Simulation summary

Compound  Case  Method  Ge(central)–Sn(leaving) bond length [Å]  Magnitude of the imaginary vibrational frequency [cm⁻¹]  Ge···F distance for the bond being formed [Å]  Angle between the forming bond and the leaving-group bond [degrees]
first transition state encountered when aqueous F⁻ breaks the Ge-Sn bond of GeH2(OH)-SnH3 (a cluster representing GeSn)  3 further explicit waters, etchant at 1 mol/L, direct path with no adduct; at this point: Ge-F forms, Ge-O forms and Ge-Sn breaks  B3LYP-D4/C-PCM  3.092  71  1.815  82